Relaxed structures from a DFT study of these cases:
- Ge on Ga's site with added H near the interface of Al2O3 on GaN(0001)
- Ge on Ga's site near the interface of Al2O3 on GaN(0001)

They can include metastable forms and reference structures, such as a clean host or a free molecule. Learned potentials proposed many of the starting structures, and made any amorphous part.

A periodic cell (Al52Ga74GeH5N75O79, charge +2), relaxed in r2SCAN:
286
Lattice="11.4785 0 0 -0.4415 11.47 0 -0.3313 -0.3754 23.6772" pbc="T T T"
N 7.858 5.499 0.04
N 0.792 10.089 0.038
N 8.739 2.46 0.109
N 2.523 4.006 0.083
N 10.95 4.788 0.125
N 6.539 0.174 0.232
N 0.336 1.689 0.191
N 4.746 6.266 0.167
N 6.961 8.555 0.151
N 3.903 9.367 0.189
N 1.683 7.063 0.251
N 10.042 7.833 0.295
N 9.153 10.889 0.287
Ga 5.16 1.486 0.663
Ga 2.158 2.196 0.695
Ga 7.354 3.739 0.663
Ga 4.311 4.47 0.743
Ga 2.544 10.629 0.734
Ga 8.301 0.735 0.843
Ga 10.474 3.011 0.759
Ga 1.221 5.245 0.793
Ga 9.573 6.005 0.797
Ga 6.554 6.751 0.763
Ga 3.48 7.574 0.81
Ga 0.341 8.357 0.823
Ga 5.669 9.829 0.816
Ga 10.965 11.339 0.787
Ga 8.682 9.085 0.88
N 5.19 1.444 2.667
N 2.116 2.204 2.677
N 10.508 2.974 2.72
N 7.402 3.731 2.672
N 4.311 4.493 2.712
N 1.23 5.267 2.743
N 6.534 6.789 2.73
N 2.545 10.625 2.711
N 10.957 11.378 2.739
N 8.295 0.694 2.777
N 9.617 6.017 2.754
N 3.439 7.564 2.756
N 0.358 8.331 2.768
N 8.728 9.093 2.811
N 5.653 9.856 2.761
Ga 6.516 0.185 3.349
Ga 3.438 0.94 3.326
Ga 0.356 1.7 3.343
Ga 5.647 3.221 3.313
Ga 2.553 3.982 3.343
Ga 7.844 5.501 3.346
Ga 4.768 6.275 3.343
Ga 8.732 2.488 3.355
Ga 10.946 4.751 3.374
Ga 1.677 7.045 3.38
Ga 10.062 7.803 3.375
Ga 6.96 8.568 3.391
Ga 3.875 9.357 3.352
Ga 0.798 10.114 3.374
Ga 9.184 10.886 3.383
N 6.535 0.177 5.31
N 3.433 0.934 5.314
N 0.354 1.689 5.322
N 8.751 2.469 5.323
N 5.654 3.23 5.287
N 2.546 3.988 5.314
N 10.951 4.746 5.34
N 7.859 5.519 5.308
N 4.767 6.291 5.307
N 1.669 7.045 5.347
N 10.074 7.808 5.343
N 6.976 8.588 5.344
N 3.873 9.355 5.323
N 0.791 10.105 5.338
N 9.201 10.88 5.35
Ga 8.303 0.683 5.941
Ga 5.212 1.452 5.902
Ga 2.108 2.213 5.945
Ga 7.421 3.741 5.932
Ga 4.322 4.502 5.906
Ga 9.62 6.021 5.949
Ga 6.54 6.793 5.933
Ga 3.443 7.561 5.935
Ga 0.352 8.323 5.948
Ga 5.645 9.867 5.936
Ga 2.55 10.619 5.922
Ga -0.074 -0.086 5.957
Ga 10.514 2.963 5.964
Ga 1.23 5.26 5.973
Ga 8.752 9.089 5.957
N 8.322 0.662 7.908
N 5.214 1.449 7.869
N 2.111 2.207 7.928
N 10.536 2.939 7.939
N 7.436 3.74 7.891
N 4.32 4.511 7.86
N 9.631 6.028 7.909
N 6.555 6.813 7.885
N 3.436 7.571 7.895
N 8.777 9.091 7.917
N 5.629 9.88 7.896
N 2.495 10.609 7.936
N 1.222 5.27 7.959
N 0.374 8.373 7.956
N -0.452 11.336 7.976
Ga 6.538 0.189 8.523
Ga 3.476 0.961 8.45
Ga 8.749 2.45 8.534
Ga 5.655 3.25 8.47
Ga 2.583 3.992 8.538
Ga 7.859 5.531 8.543
Ga 4.787 6.295 8.474
Ga 6.985 8.611 8.501
Ga 3.886 9.339 8.535
Ga 0.367 1.694 8.636
Ga 10.912 4.747 8.576
Ga 1.702 7.048 8.575
Ga 10.055 7.786 8.586
Ge 0.804 10.077 8.6
Ga 9.196 10.866 8.577
H 2.29 0.636 10.152
N 5.634 3.258 10.396
N 4.801 6.315 10.399
N 7.003 8.67 10.433
N 6.474 0.233 10.474
N 3.232 0.874 10.491
N 8.742 2.443 10.474
N 2.612 4.004 10.51
N 10.877 4.744 10.548
N 7.826 5.535 10.507
N 10.074 7.753 10.533
N 3.873 9.349 10.475
N 0.815 10.028 10.513
N 9.231 10.888 10.52
N 0.375 1.651 10.644
N 1.703 7.041 10.554
Ga 7.408 3.732 11.04
Ga 1.214 5.235 11.012
Ga 4.395 4.567 11.072
Ga 6.528 6.87 11.066
Ga 3.507 7.554 11.088
Ga 8.778 9.108 11.099
Ga 5.653 9.902 11.067
Ga 8.293 0.665 11.175
Ga 5.293 1.555 11.175
Ga 10.468 2.938 11.154
Ga -0.079 -0.178 11.315
Ga 2.107 2.338 11.31
Ga 9.537 6.016 11.287
Ga 0.325 8.21 11.261
Ga 2.578 10.485 11.288
H 8.26 0.558 12.703
O 7.286 3.343 12.847
O 1.08 5.041 12.835
O 6.594 7.393 12.821
O 4.777 1.922 12.862
O 4.756 4.767 12.914
O 3.883 7.507 12.883
O 9.084 8.962 12.915
O 5.332 9.995 12.869
O 1.81 2.486 13.112
O 10.366 3.013 13.075
O 9.036 6.128 13.13
O -0.212 10.692 13.06
O 2.564 10.819 13.105
O 0.237 7.861 13.152
Al 5.567 3.289 13.744
Al 8.148 7.674 13.672
Al 0.447 3.636 13.834
Al 5.31 8.373 13.817
Al 8.688 2.908 13.89
Al 4.023 6.068 13.92
Al 0.835 6.388 13.954
Al 4.178 10.877 13.952
Al 10.565 9.198 14.09
Al 1.118 11.156 14.337
Al 2.756 2.423 14.636
O 8.624 1.325 14.724
O -0.299 5.223 14.821
O 2.427 6.193 14.757
O 6.966 8.624 14.845
Al 9.33 5.737 14.93
O 5.497 0.51 14.991
O 4.098 3.568 14.992
O 5.09 6.857 15.047
O 4.267 9.417 14.978
O 9.653 7.631 15.09
O 2.994 0.742 15.226
O 0.376 0.801 15.159
O 6.643 2.983 15.203
O 8.966 4.015 15.181
O 0.69 9.633 15.229
O 9.426 10.252 15.2
Al 10.106 0.509 15.372
O 1.292 3.174 15.409
Al 7.004 1.176 15.59
O 7.524 5.946 15.635
Al 7.95 9.646 15.946
Al 6.501 7.32 16.132
Al 7.447 4.227 16.288
Al 4.48 0.845 16.51
Al 2.413 6.498 16.511
O 7.234 11.103 16.547
Al -0.167 5.056 16.641
Al 0.567 1.969 16.667
Al 4.334 3.966 16.729
Al 4.064 9.158 16.672
O 10.279 1.438 16.846
O 2.573 8.226 16.827
O 9.72 5.826 16.944
O 0.73 6.502 16.867
Al 0.965 9.109 16.895
Al 9.617 7.612 17.034
O 7.963 8.268 17.072
O 6.129 1.448 17.198
O 3.783 2.371 17.271
O 5.319 8.049 17.346
O 5.911 4.53 17.357
O 3.216 5.214 17.404
O 10.754 8.916 17.431
O -0.06 3.548 17.528
O 3.964 10.759 17.452
O 8.483 3.83 17.77
Al 9.537 2.47 18.044
Al 7.128 0.377 18.081
O 1.48 1.385 18.11
O 1.545 9.86 18.473
Al 9.046 5.366 18.699
O 8.47 1.197 18.768
Al 3.29 2.329 18.976
O 9.687 7.223 18.988
Al 5.062 7.679 19.067
Al 10.257 9.315 19.118
Al 1.516 -0.018 19.211
Al 5.881 4.644 19.195
O 5.888 10.8 19.247
O 2.116 3.68 19.342
O 8.662 10.127 19.346
O -0.646 11.026 19.316
Al 0.289 3.472 19.403
Al 2.912 5.323 19.378
O 4.633 6.012 19.415
O 1.659 6.646 19.444
O 3.733 8.816 19.413
Al 4.075 10.657 19.363
O 10.543 2.198 19.516
O 10.69 4.967 19.454
O 3.379 0.61 19.593
Al 9.842 0.503 19.684
O 4.797 3.274 19.657
O 7.521 5.215 19.703
Al 1.93 8.449 19.651
Al -0.208 6.672 19.82
O 6.489 8.1 19.936
Al 7.096 9.697 19.87
O 0.1 8.507 20.076
O 1.571 -0.278 21.14
O 6.722 2.086 21.343
O 0.526 3.627 21.317
O 3.031 5.14 21.301
O 3.965 10.624 21.322
O 9.31 0.629 21.417
O 3.396 2.291 21.548
Al 5.231 2.941 21.549
O 5.794 4.771 21.529
O 2.029 8.649 21.471
O 8.952 3.861 21.581
Al 7.593 5.133 21.644
O 10.777 6.324 21.561
O 7.229 9.763 21.639
Al 3.155 0.461 21.673
O 8.014 6.922 21.726
O 4.821 7.644 21.742
O 10.017 9.265 21.742
Al 0.465 9.594 21.762
Al 8.339 2.134 21.893
Al 2.225 3.646 21.868
Al 10.596 4.524 21.917
Al 6.624 8.07 21.884
Al 4.468 5.898 21.979
Al 3.655 9.005 22.008
Al 9.62 7.529 22.144
Al 8.754 10.478 22.144
H -0.015 1.294 22.846
H 6.245 -0.229 22.888
H 1.349 6.715 22.907
N 3.091 0.514 23.653
N 5.258 2.866 23.651

A periodic cell (Al52Ga74GeH5N75O79, charge +1, net moment 1 μB), relaxed in r2SCAN:
286
Lattice="11.4785 0 0 -0.4415 11.47 0 -0.3313 -0.3754 23.6772" pbc="T T T"
N 7.858 5.5 0.033
N 0.792 10.091 0.044
N 8.732 2.465 0.087
N 2.526 4.011 0.069
N 10.952 4.795 0.108
N 6.955 8.551 0.141
N 6.529 0.171 0.212
N 0.334 1.686 0.198
N 4.747 6.265 0.163
N 1.689 7.057 0.237
N 3.908 9.362 0.18
N 10.043 7.829 0.277
N 9.154 10.89 0.296
Ga 5.158 1.489 0.66
Ga 2.17 2.2 0.669
Ga 10.462 3.023 0.733
Ga 7.348 3.744 0.661
Ga 4.311 4.47 0.742
Ga 2.558 10.631 0.715
Ga 8.281 0.746 0.813
Ga 1.222 5.241 0.788
Ga 9.572 6.004 0.791
Ga 6.551 6.748 0.764
Ga 3.482 7.572 0.81
Ga 0.341 8.341 0.801
Ga 5.669 9.828 0.816
Ga 10.965 11.336 0.797
Ga 8.676 9.067 0.857
N 2.133 2.214 2.644
N 8.258 0.713 2.743
N 5.179 1.448 2.657
N 10.483 2.996 2.687
N 7.391 3.734 2.667
N 4.308 4.494 2.708
N 1.226 5.261 2.738
N 9.608 6.02 2.747
N 6.526 6.784 2.727
N 0.352 8.306 2.742
N 2.564 10.628 2.685
N 3.435 7.565 2.754
N 8.71 9.065 2.781
N 5.652 9.857 2.759
N 10.947 11.379 2.795
Ga 3.434 0.942 3.332
Ga 0.369 1.778 3.263
Ga 5.639 3.22 3.326
Ga 0.848 10.063 3.308
Ga 9.091 10.865 3.295
Ga 6.491 0.192 3.359
Ga 8.719 2.494 3.354
Ga 2.557 3.986 3.353
Ga 10.937 4.761 3.379
Ga 7.837 5.5 3.354
Ga 4.762 6.272 3.353
Ga 1.678 7.034 3.388
Ga 10.056 7.799 3.378
Ga 6.945 8.557 3.399
Ga 3.879 9.353 3.366
Ga 11.358 -0.073 5.331
N 6.515 0.183 5.315
N 3.417 0.931 5.308
N 0.357 1.744 5.254
N 8.744 2.468 5.318
N 5.644 3.221 5.294
N 2.541 3.982 5.319
N 10.942 4.748 5.34
N 7.852 5.516 5.312
N 4.758 6.289 5.311
N 10.068 7.812 5.343
N 6.965 8.584 5.346
N 3.86 9.359 5.331
N 0.801 10.087 5.295
N 9.124 10.865 5.277
N 1.66 7.047 5.35
Ga 5.187 1.449 5.948
Ga 4.318 4.498 5.926
Ga 8.278 0.693 5.957
Ga 2.111 2.205 5.975
Ga 10.5 2.968 5.981
Ga 7.408 3.737 5.951
Ga 1.225 5.256 5.987
Ga 9.611 6.02 5.966
Ga 6.53 6.789 5.95
Ga 3.436 7.562 5.953
Ga 0.342 8.321 5.974
Ga 8.74 9.08 5.969
Ga 5.637 9.87 5.955
Ga 2.543 10.631 5.959
H 0.153 -0.103 7.246
N 8.314 0.661 7.914
N 5.17 1.436 7.9
N 2.095 2.195 7.943
N 10.534 2.933 7.95
N 7.427 3.732 7.904
N 4.321 4.506 7.873
N 9.624 6.029 7.922
N 6.551 6.809 7.897
N 3.433 7.568 7.907
N 8.775 9.095 7.924
N 5.632 9.882 7.907
N 1.218 5.263 7.965
N 0.373 8.37 7.978
N 2.482 10.602 7.96
N -0.439 11.328 8.252
Ga 5.644 3.23 8.51
Ga 4.783 6.29 8.497
Ga 6.978 8.607 8.522
Ga 6.517 0.2 8.563
Ga 3.428 0.949 8.613
Ga 8.745 2.449 8.56
Ga 2.585 3.984 8.556
Ga 10.909 4.748 8.596
Ga 7.851 5.523 8.566
Ga 1.706 7.031 8.6
Ga 10.053 7.785 8.615
Ga 3.892 9.338 8.558
Ga 9.14 10.856 8.638
Ga 0.384 1.751 8.737
Ge 0.862 10.02 8.72
N 5.643 3.252 10.433
N 4.792 6.319 10.418
N 6.5 0.245 10.505
N 8.751 2.446 10.495
N 2.613 3.969 10.518
N 7.825 5.532 10.527
N 7.002 8.663 10.452
N 3.865 9.37 10.491
N 3.407 0.924 10.558
N 10.881 4.742 10.569
N 1.707 7.023 10.576
N 10.08 7.755 10.559
N 0.829 10.004 10.592
N 9.221 10.882 10.565
N 0.361 1.651 10.696
Ga 1.233 5.204 11.025
Ga 7.401 3.72 11.063
Ga 4.391 4.556 11.083
Ga 6.521 6.865 11.084
Ga 3.504 7.578 11.108
Ga 8.775 9.102 11.129
Ga 5.652 9.919 11.075
Ga 8.277 0.674 11.21
Ga 5.169 1.522 11.179
Ga 10.471 2.94 11.189
Ga 2.151 2.221 11.261
Ga 9.538 6.013 11.3
Ga 0.343 8.196 11.303
Ga 2.587 10.617 11.251
Ga -0.517 11.288 11.342
H 8.293 0.609 12.74
O 6.594 7.393 12.842
O 4.819 1.924 12.946
O 7.323 3.374 12.883
O 4.783 4.777 12.923
O 1.104 5.027 12.853
O 3.89 7.507 12.903
O 9.086 8.958 12.946
O 5.344 9.999 12.885
O 1.847 2.464 13.086
O 10.392 3.007 13.111
O -0.22 10.689 13.094
O 2.57 10.838 13.112
O 9.039 6.13 13.152
O 0.238 7.848 13.19
Al 8.146 7.67 13.688
Al 5.608 3.305 13.755
Al 0.504 3.598 13.823
Al 5.305 8.383 13.823
Al 8.719 2.909 13.913
Al 4.039 6.062 13.932
Al 0.85 6.371 13.965
Al 4.186 10.901 13.953
Al 10.576 9.196 14.106
Al 1.142 11.15 14.333
Al 2.83 2.413 14.581
O 8.652 1.332 14.764
O -0.284 5.226 14.841
O 2.44 6.192 14.774
Al 9.347 5.737 14.935
O 6.971 8.626 14.866
O 5.533 0.48 15.029
O 4.124 3.6 15.005
O 4.261 9.425 14.981
O 5.093 6.86 15.07
O 9.662 7.628 15.116
O 3.034 0.747 15.24
O 0.409 0.794 15.175
O 6.66 2.983 15.233
O 8.982 4.019 15.207
O 0.712 9.633 15.245
O 9.443 10.249 15.229
Al 10.138 0.506 15.387
O 1.351 3.157 15.395
Al 7.024 1.18 15.609
O 7.537 5.95 15.657
Al 7.96 9.648 15.96
Al 6.507 7.322 16.142
Al 7.463 4.229 16.303
Al 4.5 0.845 16.517
Al 2.428 6.498 16.521
Al -0.154 5.064 16.647
O 7.255 11.103 16.575
Al 0.615 1.975 16.655
Al 4.348 3.97 16.736
Al 4.075 9.164 16.672
O 10.322 1.436 16.862
O 0.749 6.502 16.898
O 2.591 8.223 16.851
Al 0.981 9.104 16.902
O 9.735 5.829 16.97
Al 9.625 7.614 17.036
O 7.973 8.275 17.094
O 6.145 1.452 17.221
O 3.807 2.375 17.281
O 5.924 4.536 17.371
O 3.23 5.217 17.423
O 5.33 8.061 17.358
O 10.771 8.908 17.442
O -0.027 3.554 17.526
O 3.978 10.758 17.469
O 8.5 3.826 17.787
Al 9.56 2.469 18.042
Al 7.143 0.381 18.096
O 1.509 1.399 18.127
O 1.559 9.862 18.481
Al 9.057 5.366 18.706
O 8.489 1.201 18.776
Al 3.29 2.326 18.971
O 9.698 7.23 19.01
Al 5.071 7.683 19.072
Al 10.268 9.312 19.121
Al 1.529 -0.017 19.213
Al 5.889 4.647 19.201
O 5.904 10.803 19.262
O -0.631 11.026 19.312
Al 0.306 3.472 19.399
O 2.128 3.684 19.354
Al 2.926 5.326 19.376
O 4.646 6.018 19.427
O 3.745 8.818 19.434
O 8.679 10.13 19.358
Al 4.091 10.658 19.366
O 10.562 2.199 19.518
O 10.701 4.964 19.466
O 1.672 6.65 19.457
O 3.394 0.609 19.606
Al 9.861 0.505 19.684
O 4.799 3.281 19.663
O 7.529 5.221 19.707
Al 1.942 8.453 19.655
Al -0.193 6.674 19.819
O 6.5 8.102 19.94
Al 7.112 9.696 19.871
O 0.113 8.512 20.084
O 1.577 -0.275 21.141
O 6.722 2.084 21.329
O 0.532 3.623 21.315
O 3.038 5.145 21.3
O 3.98 10.625 21.326
O 9.322 0.631 21.418
O 3.401 2.293 21.546
Al 5.233 2.943 21.543
O 5.801 4.772 21.528
O 2.035 8.655 21.477
O 8.956 3.863 21.571
Al 7.597 5.136 21.643
O 10.791 6.329 21.559
O 7.242 9.761 21.643
Al 3.167 0.463 21.662
O 8.019 6.923 21.722
O 4.828 7.642 21.738
O 10.025 9.27 21.745
Al 0.471 9.596 21.76
Al 8.339 2.138 21.875
Al 2.232 3.65 21.856
Al 10.603 4.529 21.898
Al 6.628 8.069 21.88
Al 4.475 5.898 21.976
Al 3.666 9.003 22.001
Al 9.627 7.529 22.127
Al 8.763 10.482 22.146
H 6.219 -0.237 22.868
H -0.023 1.269 22.853
H 1.364 6.702 22.893
N 3.095 0.514 23.635
N 5.257 2.868 23.642

A periodic cell (Al52Ga74GeH5N75O79), relaxed in r2SCAN:
286
Lattice="11.4785 0 0 -0.4415 11.47 0 -0.3313 -0.3754 23.6772" pbc="T T T"
N 7.87 5.502 0.035
N 0.801 10.091 0.038
N 8.748 2.462 0.111
N 2.53 4.016 0.064
N 10.959 4.787 0.128
N 6.977 8.554 0.143
N 6.556 0.179 0.21
N 0.338 1.689 0.185
N 4.758 6.266 0.163
N 1.685 7.066 0.245
N 3.915 9.367 0.183
N 10.055 7.836 0.294
N 9.165 10.893 0.285
Ga 5.177 1.491 0.649
Ga 2.159 2.206 0.682
Ga 7.363 3.744 0.671
Ga 4.317 4.47 0.741
Ga 2.554 10.631 0.736
Ga 10.482 3.011 0.775
Ga 1.231 5.248 0.8
Ga 9.583 6.008 0.807
Ga 6.564 6.753 0.768
Ga 3.485 7.569 0.802
Ga 0.35 8.363 0.839
Ga 5.688 9.835 0.803
Ga 10.976 11.34 0.802
Ga 8.311 0.737 0.852
Ga 8.695 9.087 0.887
N 5.216 1.457 2.631
N 2.108 2.222 2.648
N 10.514 2.976 2.726
N 7.413 3.739 2.669
N 4.314 4.494 2.704
N 1.234 5.276 2.744
N 6.54 6.792 2.726
N 3.441 7.554 2.734
N 5.681 9.864 2.733
N 2.56 10.633 2.702
N 10.969 11.377 2.747
N 8.305 0.698 2.778
N 9.625 6.024 2.758
N 0.367 8.344 2.775
N 8.741 9.096 2.808
Ga 3.455 0.975 3.281
Ga 5.656 3.228 3.322
Ga 3.906 9.345 3.313
Ga 6.521 0.192 3.357
Ga 0.364 1.7 3.364
Ga 8.737 2.491 3.374
Ga 2.555 3.987 3.356
Ga 10.951 4.755 3.392
Ga 7.851 5.507 3.361
Ga 4.772 6.276 3.351
Ga 1.68 7.054 3.399
Ga 10.073 7.811 3.401
Ga 6.973 8.572 3.4
Ga 0.815 10.122 3.412
Ga 9.192 10.887 3.407
N 3.461 1.013 5.213
N 3.932 9.324 5.241
N 6.529 0.188 5.307
N 0.355 1.682 5.33
N 8.751 2.474 5.331
N 5.664 3.25 5.279
N 2.542 3.998 5.318
N 10.95 4.749 5.347
N 7.861 5.527 5.311
N 4.766 6.294 5.306
N 6.991 8.583 5.339
N 1.665 7.059 5.354
N 10.084 7.817 5.353
N 0.843 10.125 5.378
N 9.202 10.877 5.356
Ga 2.676 10.675 5.794
Ga 5.211 1.476 5.937
Ga 4.323 4.506 5.921
Ga 3.442 7.579 5.934
Ga 8.299 0.684 5.965
Ga 2.117 2.205 5.956
Ga 10.519 2.96 5.989
Ga 7.421 3.749 5.954
Ga 1.229 5.272 5.993
Ga 9.62 6.028 5.973
Ga 6.537 6.798 5.95
Ga 0.357 8.343 6.02
Ga 8.756 9.088 5.99
Ga 5.665 9.87 5.953
Ga -0.514 11.373 6.023
N 3.149 10.834 7.619
N 8.276 0.685 7.916
N 5.258 1.554 7.879
N 2.094 2.186 7.925
N 7.436 3.757 7.905
N 4.303 4.527 7.869
N 9.589 5.992 7.922
N 6.529 6.806 7.899
N 3.411 7.604 7.89
N 8.765 9.071 7.943
N 5.74 9.87 7.899
N 10.53 2.935 7.952
N 1.21 5.275 7.967
N 0.257 8.283 7.994
H 2.201 10.555 7.979
N 10.865 11.335 7.995
Ga 6.502 0.222 8.542
Ga 8.738 2.454 8.548
Ga 5.663 3.293 8.515
Ga 2.558 3.982 8.533
Ga 4.748 6.313 8.486
Ga 6.999 8.592 8.535
Ga 3.977 9.363 8.509
Ga 3.525 1.028 8.553
Ga 0.343 1.631 8.641
Ga 10.899 4.737 8.587
Ga 7.831 5.526 8.57
Ga 1.662 7.076 8.595
Ga 10.005 7.741 8.622
Ga 9.112 10.87 8.613
Ge 0.684 10.038 8.757
N 5.6 3.255 10.447
N 4.743 6.326 10.412
N 3.804 9.383 10.446
N 6.435 0.258 10.499
N 3.365 0.908 10.505
N 8.713 2.448 10.489
N 2.574 3.965 10.496
N 7.772 5.525 10.535
N 6.945 8.662 10.469
N 0.305 1.607 10.637
N 10.849 4.733 10.566
N 1.657 7.027 10.581
N 10.002 7.72 10.571
N 9.142 10.881 10.564
N 0.632 9.959 10.713
Ga 1.201 5.203 11.011
Ga 7.364 3.711 11.06
Ga 4.346 4.561 11.072
Ga 6.472 6.867 11.089
Ga 3.453 7.599 11.084
Ga 8.724 9.098 11.129
Ga 5.583 9.933 11.065
Ga 8.216 0.675 11.196
Ga 5.096 1.52 11.176
Ga 2.088 2.194 11.173
Ga 10.45 2.918 11.151
Ga 2.455 10.593 11.168
Ga 9.49 5.991 11.298
Ga 0.258 8.17 11.323
Ga 10.865 11.277 11.384
H 8.222 0.631 12.73
O 1.093 5.012 12.845
O 7.297 3.351 12.881
O 4.766 4.79 12.914
O 6.554 7.391 12.854
O 3.864 7.529 12.885
O 5.279 10.026 12.877
O 4.703 1.962 12.963
O 1.821 2.422 13.008
O 9.049 8.957 12.955
O 10.389 2.989 13.093
O 2.498 10.817 13.057
O 9.008 6.122 13.157
O 0.186 7.82 13.209
O -0.329 10.74 13.176
Al 8.112 7.663 13.687
Al 5.595 3.315 13.753
Al 0.525 3.557 13.79
Al 5.267 8.421 13.812
Al 8.717 2.899 13.9
Al 4.03 6.086 13.906
Al 0.833 6.353 13.961
Al 4.097 10.938 13.956
Al 10.537 9.187 14.12
Al 1.111 11.105 14.32
Al 2.904 2.36 14.437
O 8.671 1.324 14.762
O 2.435 6.186 14.754
O -0.287 5.22 14.853
Al 9.34 5.736 14.931
O 6.942 8.636 14.867
O 5.559 0.476 15.002
O 4.133 3.583 14.991
O 4.22 9.448 14.977
O 5.058 6.877 15.074
O 9.623 7.627 15.123
O 3.105 0.694 15.157
O 0.458 0.751 15.248
O 6.659 2.973 15.224
O 8.959 4.025 15.188
O 0.699 9.579 15.238
O 1.413 3.104 15.319
O 9.434 10.249 15.266
Al 10.172 0.506 15.389
Al 7.039 1.173 15.594
O 7.515 5.953 15.666
Al 7.942 9.647 15.96
Al 6.482 7.328 16.134
Al 7.446 4.227 16.289
Al 4.523 0.847 16.496
Al 2.447 6.51 16.493
Al 0.66 2.011 16.639
O 7.241 11.098 16.577
Al 4.322 3.956 16.719
Al -0.137 5.126 16.654
Al 4.075 9.182 16.668
O 10.337 1.52 16.823
O 0.746 6.605 16.838
O 2.618 8.22 16.858
Al 0.96 9.015 16.888
O 9.734 5.837 16.971
Al 9.591 7.621 17.041
O 7.945 8.279 17.1
O 6.154 1.459 17.21
O 3.804 2.357 17.274
O 5.902 4.521 17.361
O 3.202 5.208 17.408
O 5.326 8.074 17.358
O 10.743 8.906 17.447
O 0.097 3.617 17.499
O 3.99 10.771 17.472
O 8.495 3.833 17.774
Al 9.518 2.456 18.032
Al 7.13 0.373 18.089
O 1.518 1.413 18.142
O 1.543 9.837 18.464
Al 9.055 5.368 18.705
O 8.487 1.182 18.763
Al 3.287 2.313 18.965
O 9.681 7.223 19.018
Al 5.07 7.685 19.069
Al 10.272 9.321 19.125
Al 1.538 -0.029 19.197
Al 5.884 4.638 19.191
O 5.907 10.8 19.268
O -0.628 11.037 19.305
Al 0.317 3.482 19.372
O 2.146 3.681 19.376
O 10.707 4.97 19.439
Al 2.923 5.328 19.373
O 4.642 6.016 19.407
O 1.659 6.645 19.442
O 3.744 8.819 19.437
O 8.684 10.133 19.364
Al 4.095 10.657 19.373
O 10.554 2.22 19.479
O 3.394 0.598 19.604
Al 9.866 0.514 19.684
O 4.809 3.266 19.664
O 7.526 5.21 19.703
Al 1.939 8.449 19.651
Al -0.208 6.673 19.827
O 6.501 8.098 19.938
Al 7.117 9.69 19.868
O 0.108 8.506 20.085
O 1.582 -0.287 21.135
O 6.738 2.087 21.337
O 0.53 3.625 21.306
O 3.042 5.154 21.3
O 3.98 10.625 21.331
O 9.332 0.639 21.415
O 3.406 2.288 21.549
Al 5.242 2.941 21.547
O 5.804 4.775 21.524
O 2.039 8.644 21.473
O 8.964 3.861 21.578
Al 7.602 5.134 21.648
O 10.784 6.317 21.563
O 7.247 9.762 21.638
Al 3.164 0.46 21.674
O 8.027 6.921 21.722
O 4.835 7.643 21.739
O 10.028 9.266 21.745
Al 2.235 3.65 21.847
Al 0.478 9.591 21.77
Al 8.35 2.138 21.902
Al 10.608 4.518 21.925
Al 6.638 8.07 21.886
Al 4.481 5.899 21.982
Al 3.666 9.003 22.006
Al 9.631 7.528 22.147
Al 8.769 10.484 22.145
H -0.028 1.289 22.841
H 6.27 -0.223 22.867
H 1.341 6.717 22.902
N 3.098 0.517 23.646
N 5.269 2.874 23.636
